Calculated properties

According to DFT-r2SCAN, VZnC (C2/m) has a density of 6.49 g/cm³, an energy above competing phases of 85 meV/atom, a cohesive energy of 4.91 eV/atom and a states at Fermi level of 0.43 per eV per atom.